An H atom (neighbours Ga at 1.59 Å (which has 3 O), Zn at 2.17 Å (3 O); nearest O at 2.80 and 2.81 Å) at an O vacancy holding one H (charge +1; as H on metal; the missing O was bonded to 1 Ga and 3 Zn; nearest metals Ga at 1.9 Å, Zn at 2.1 Å, Zn at 2.7 Å, Ga at 2.8 Å and Zn at 3.1 Å) in amorphous gallium zinc oxide with an atomic Ga:Zn ratio of 1:1 was studied in LAK on r²SCAN geometries (remark: such values missed their lab check, which had only other elements; a learned potential made the glass), where its quadrupole coupling C_Q of ²H equals 0.070 MHz and its field-gradient asymmetry η equals 0.12.
An H atom (neighbours Zn at 1.63 Å (which has 3 O), In at 1.87 Å (5 O), In at 2.29 Å (5 O); nearest O at 2.44 and 2.55 Å) at interstitial H (charge -1; as H on metal; nearest metals Zn at 1.6 Å, In at 1.9 Å, In at 2.3 Å, Zn at 3.0 Å and Zn at 3.5 Å) in amorphous In-Ga-Zn oxide (In:Ga:Zn = 3:1:1) was studied in LAK on r²SCAN geometries (remark: such values missed their lab check, which had only other elements; a learned potential made the glass; usually not the lowest form at this charge), where its quadrupole coupling C_Q of ²H equals 0.068 MHz and its field-gradient asymmetry η equals 0.54.
An H atom (neighbours Ga at 1.54 Å (which has 3 O); nearest O at 2.57 and 2.80 Å) at an O vacancy holding one H (charge +1; as H on metal; the missing O was bonded to 1 In and 2 Ga; nearest metals Ga at 1.7 Å, In at 2.7 Å, Ga at 2.9 Å, Ga at 3.0 Å and Zn at 3.1 Å) in amorphous In-Ga-Zn-O (In:Ga:Zn = 1:2:1) was studied in LAK on r²SCAN geometries (remark: such values missed their lab check, which had only other elements; a learned potential made the glass), where its quadrupole coupling C_Q of ²H equals 0.086 MHz and its field-gradient asymmetry η equals 0.03.
An H atom (of a hydroxyl; nearest O at 0.993 and 1.83 Å; its O has Ga at 1.90 Å (which has 5 O), Zn at 2.10 Å (4 O), Zn at 2.13 Å (4 O)) at interstitial H (charge +1; as a hydroxyl; nearest metals Ga at 2.3 Å, Zn at 2.4 Å, Zn at 2.5 Å, Zn at 2.5 Å and Ga at 2.9 Å) in InGaZnO₄ in a low-density amorphous state at 5.53 g/cm³ was studied in DFT (r2SCAN) (remark: such values missed their lab check, which had only other elements; a learned potential made the glass), where its quadrupole coupling C_Q of ²H equals 0.213 MHz and its field-gradient asymmetry η equals 0.10.
An H atom (of a hydroxyl; nearest O at 1.008 and 1.64 Å; its O has In at 2.10 Å (which has 5 O), In at 2.20 Å (6 O)) at interstitial H (charge +1; as a hydroxyl; nearest metals Zn at 2.5 Å, In at 2.6 Å, In at 2.7 Å, Zn at 2.9 Å and In at 3.1 Å) in amorphous In-Ga-Zn oxide (In:Ga:Zn = 2:1:2) was studied in DFT (r2SCAN) (remark: such values missed their lab check, which had only other elements; a learned potential made the glass), where its quadrupole coupling C_Q of ²H equals 0.176 MHz and its field-gradient asymmetry η equals 0.11.
Within HSE06 on r²SCAN geometries, an H atom (of a hydroxyl; nearest O at 0.974 and 2.34 Å; its O has In at 2.11 Å (which has 6 O), In at 2.20 Å (6 O), In at 2.33 Å (6 O)) at interstitial H (charge +1; as a hydroxyl; nearest metals In at 2.5 Å, In at 2.6 Å, In at 2.6 Å, In at 3.0 Å and In at 3.4 Å) in amorphous In₂O₃ (a-In₂O₃) (remark: such values missed their lab check, which had only other elements; a learned potential made the glass) is found to have a quadrupole coupling C_Q of ²H of 0.275 MHz and a field-gradient asymmetry η of 0.04.
An H atom (neighbours In at 1.95 Å (which has 4 O), In at 2.07 Å (5 O), In at 2.08 Å (4 O), In at 2.43 Å (6 O); nearest O at 2.38 and 2.39 Å) at interstitial H (charge -1; as H on metal; nearest metals In at 2.0 Å, In at 2.1 Å, In at 2.1 Å, In at 2.4 Å and In at 4.0 Å) in amorphous In-Ga oxide (In:Ga = 3:1) was studied in LAK on r²SCAN geometries (remark: such values missed their lab check, which had only other elements; a learned potential made the glass; usually not the lowest form at this charge; the sign means little, as η is near 1), where its quadrupole coupling C_Q of ²H equals -0.023 MHz and its field-gradient asymmetry η equals 0.91.
Within DFT (r2SCAN), an H atom (of a hydroxyl; nearest O at 0.984 and 1.70 Å; its O has Ga at 1.98 Å (which has 5 O), In at 2.11 Å (4 O)) at interstitial H (charge -1; as a hydroxyl; nearest metals Ga at 2.4 Å, In at 2.6 Å, Ga at 2.6 Å, Ga at 2.9 Å and In at 3.2 Å) in amorphous indium gallium oxide with an atomic In:Ga ratio of 1:5 (remark: such values missed their lab check, which had only other elements; a learned potential made the glass; metals trap two of the electrons, and in HSE06 such forms are almost never as stable as charge +1; includes a lasting rearrangement of the glass) is found to have a quadrupole coupling C_Q of ²H of 0.229 MHz and a field-gradient asymmetry η of 0.08.
An H atom (neighbours In at 1.75 Å (which has 6 O); nearest O at 2.49 and 2.55 Å) at interstitial H (charge -1; as H on metal; nearest metals In at 1.7 Å, Ga at 2.6 Å, In at 2.8 Å, In at 3.0 Å and In at 3.4 Å) in amorphous indium gallium oxide with an atomic In:Ga ratio of 2:1 was studied in DFT (r2SCAN) (remark: such values missed their lab check, which had only other elements; a learned potential made the glass; usually not the lowest form at this charge; includes a lasting rearrangement of the glass), where its quadrupole coupling C_Q of ²H equals 0.059 MHz and its field-gradient asymmetry η equals 0.06.
Within LAK on r²SCAN geometries, an H atom (of a hydroxyl; nearest O at 0.972 and 2.59 Å; its O has Zn at 2.11 Å (which has 4 O), In at 2.35 Å (6 O), In at 2.44 Å (6 O)) at interstitial H (charge +1; as a hydroxyl; nearest metals Zn at 2.4 Å, In at 2.8 Å, In at 2.8 Å, In at 2.9 Å and In at 3.2 Å) in amorphous indium zinc oxide with an atomic In:Zn ratio of 2:1 (remark: such values missed their lab check, which had only other elements; a learned potential made the glass) is found to have a quadrupole coupling C_Q of ²H of 0.288 MHz and a field-gradient asymmetry η of 0.02.
Within HSE06 on r²SCAN geometries, an H atom (of a hydroxyl; nearest O at 0.983 and 1.67 Å; its O has Ga at 1.90 Å (which has 5 O), In at 2.09 Å (6 O)) at interstitial H (charge +1; as a hydroxyl; nearest metals Ga at 2.5 Å, Ga at 2.6 Å, Ga at 2.6 Å, Zn at 2.7 Å and In at 2.8 Å) in amorphous In-Ga-Zn oxide (In:Ga:Zn = 2:3:1) (remark: such values missed their lab check, which had only other elements; a learned potential made the glass) is found to have a quadrupole coupling C_Q of ²H of 0.225 MHz and a field-gradient asymmetry η of 0.09.
An H atom (neighbours Ga at 1.67 Å (which has 4 O), In at 2.03 Å (4 O); nearest O at 2.35 and 2.36 Å) at an O vacancy with one H 2.1 Å away (charge -1; as H on metal; the missing O was bonded to 1 In and 2 Ga; the metals nearest to the vacant site are Ga at 1.4 Å, In at 1.7 Å, Ga at 2.5 Å, Ga at 3.4 Å and Ga at 3.4 Å) in amorphous indium gallium oxide with an atomic In:Ga ratio of 1:1 was studied in LAK on r²SCAN geometries (remark: such values missed their lab check, which had only other elements; a learned potential made the glass; the structure isn't a minimum in HSE06; metals trap two of the electrons, and in HSE06 such forms are almost never as stable as charge +1), where its quadrupole coupling C_Q of ²H equals 0.046 MHz and its field-gradient asymmetry η equals 0.74.
Within LAK on r²SCAN geometries, an H atom (neighbours Zn at 1.74 Å (which has 4 O), In at 1.75 Å (4 O); nearest O at 2.24 and 2.38 Å) at interstitial H (charge -1; as H on metal; nearest metals Zn at 1.7 Å, In at 1.8 Å, In at 2.8 Å, In at 2.8 Å and Ga at 3.4 Å) in amorphous In-Ga-Zn-O (In:Ga:Zn = 3:1:2) (remark: such values missed their lab check, which had only other elements; a learned potential made the glass; usually not the lowest form at this charge) is found to have a quadrupole coupling C_Q of ²H of 0.072 MHz and a field-gradient asymmetry η of 0.30.
Within DFT (r2SCAN), an H atom (neighbours In at 1.73 Å (which has 3 O), In at 2.20 Å (4 O); nearest O at 2.39 and 2.71 Å) at an O vacancy holding one H (charge +1; as H on metal; the missing O was bonded to 2 In and 2 Zn; nearest metals Zn at 2.0 Å, In at 2.1 Å, In at 2.1 Å, Ga at 3.7 Å and Ga at 3.7 Å) in amorphous In-Ga-Zn-O (In:Ga:Zn = 5:1:6) (remark: such values missed their lab check, which had only other elements; a learned potential made the glass; includes a lasting rearrangement of the glass) is found to have a quadrupole coupling C_Q of ²H of 0.066 MHz and a field-gradient asymmetry η of 0.30.
An H atom (neighbours In at 1.92 Å (which has 5 O), In at 2.04 Å (5 O); nearest O at 2.55 and 2.70 Å) at interstitial H (charge -1; as H on metal; nearest metals In at 1.9 Å, In at 2.0 Å, Zn at 2.8 Å, In at 2.9 Å and Zn at 3.1 Å) in amorphous indium zinc oxide with an atomic In:Zn ratio of 1:2 was studied in DFT (r2SCAN) (remark: such values missed their lab check, which had only other elements; a learned potential made the glass; usually not the lowest form at this charge; the sign means little, as η is near 1), where its quadrupole coupling C_Q of ²H equals -0.028 MHz and its field-gradient asymmetry η equals 0.95.
Within HSE06 on r²SCAN geometries, an H atom (neighbours Zn at 1.66 Å (which has 3 O), Zn at 1.81 Å (3 O); nearest O at 2.36 and 2.55 Å) at an O vacancy with one H 2.2 Å away (charge -1; as H on metal; the missing O was bonded to 2 In and 1 Zn; the metals nearest to the vacant site are Zn at 1.7 Å, In at 1.7 Å, In at 1.9 Å, Zn at 3.1 Å and Zn at 3.5 Å) in amorphous indium zinc oxide with an atomic In:Zn ratio of 1:1 (remark: such values missed their lab check, which had only other elements; a learned potential made the glass; it may ionize in a larger cell; metals trap two of the electrons, and in HSE06 such forms are almost never as stable as charge +1) is found to have a quadrupole coupling C_Q of ²H of 0.072 MHz and a field-gradient asymmetry η of 0.11.
An H atom (of a hydroxyl; nearest O at 0.997 and 1.68 Å; its O has Ga at 2.08 Å (which has 6 O), Zn at 2.08 Å (3 O), Ga at 2.18 Å (5 O)) at interstitial H (charge -1; as a hydroxyl; nearest metals Zn at 2.2 Å, Ga at 2.6 Å, Ga at 2.7 Å, Ga at 2.8 Å and Ga at 2.9 Å) in amorphous gallium zinc oxide with an atomic Ga:Zn ratio of 5:1 was studied in LAK on r²SCAN geometries (remark: such values missed their lab check, which had only other elements; a learned potential made the glass; metals trap two of the electrons; includes a lasting rearrangement of the glass), where its quadrupole coupling C_Q of ²H equals 0.199 MHz and its field-gradient asymmetry η equals 0.07.
An H atom (neighbours Zn at 1.72 Å (which has 3 O), Zn at 1.73 Å (3 O), In at 2.36 Å (5 O); nearest O at 2.63 and 2.69 Å) at an O vacancy holding two H (charge 0; as two H on metals; the missing O was bonded to 1 In, 1 Ga and 2 Zn; nearest metals Zn at 1.9 Å, Zn at 2.0 Å, In at 2.2 Å, Ga at 2.3 Å and Ga at 3.6 Å) in amorphous In-Ga-Zn-O (In:Ga:Zn = 1:4:1) was studied in HSE06 on r²SCAN geometries (remark: such values missed their lab check, which had only other elements; a learned potential made the glass; includes a lasting rearrangement of the glass), where its quadrupole coupling C_Q of ²H equals -0.042 MHz and its field-gradient asymmetry η equals 0.53.
An H atom (neighbours Zn at 1.66 Å (which has 4 O), Ga at 1.69 Å (3 O); nearest O at 2.60 and 2.60 Å) at interstitial H (charge -1; as H on metal; nearest metals Zn at 1.7 Å, Ga at 1.7 Å, Ga at 3.2 Å, Ga at 3.3 Å and Ga at 3.4 Å) in amorphous gallium zinc oxide with an atomic Ga:Zn ratio of 2:1 was studied in LAK on r²SCAN geometries (remark: such values missed their lab check, which had only other elements; a learned potential made the glass; usually not the lowest form at this charge; includes a lasting rearrangement of the glass), where its quadrupole coupling C_Q of ²H equals 0.068 MHz and its field-gradient asymmetry η equals 0.45.
An H atom (of a hydroxyl; nearest O at 0.972 and 2.41 Å; its O has Zn at 2.08 Å (which has 4 O), In at 2.17 Å (6 O), Zn at 2.21 Å (6 O)) at interstitial H (charge +1; as a hydroxyl; nearest metals Zn at 2.5 Å, In at 2.6 Å, Zn at 2.7 Å, Ga at 2.9 Å and Zn at 2.9 Å) in amorphous In-Ga-Zn-O (In:Ga:Zn = 2:1:1) was studied in DFT (r2SCAN) (remark: such values missed their lab check, which had only other elements; a learned potential made the glass; includes a lasting rearrangement of the glass), where its quadrupole coupling C_Q of ²H equals 0.282 MHz and its field-gradient asymmetry η equals 0.05.
An H atom (neighbours Zn at 1.54 Å (which has 3 O), Zn at 2.02 Å (4 O); nearest O at 2.48 and 2.58 Å) at interstitial H (charge -1; as H on metal; nearest metals Zn at 1.5 Å, Zn at 2.0 Å, Zn at 2.7 Å, Zn at 2.8 Å and Zn at 3.0 Å) in amorphous Ga-Zn oxide (Ga:Zn = 1:5) was studied in DFT (r2SCAN) (remark: such values missed their lab check, which had only other elements; a learned potential made the glass; usually not the lowest form at this charge), where its quadrupole coupling C_Q of ²H equals 0.081 MHz and its field-gradient asymmetry η equals 0.01.
An H atom (of a hydroxyl; nearest O at 1.001 and 1.66 Å; its O has Ga at 1.87 Å (which has 4 O), Zn at 2.00 Å (4 O)) at interstitial H (charge -1; as a hydroxyl; nearest metals Ga at 2.5 Å, Zn at 2.5 Å, In at 3.0 Å, In at 3.0 Å and Ga at 3.0 Å) in amorphous In-Ga-Zn oxide (In:Ga:Zn = 1:3:6) was studied in LAK on r²SCAN geometries (remark: such values missed their lab check, which had only other elements; a learned potential made the glass; it may ionize in a larger cell; metals trap two of the electrons, and in HSE06 such forms are almost never as stable as charge +1), where its quadrupole coupling C_Q of ²H equals 0.191 MHz and its field-gradient asymmetry η equals 0.06.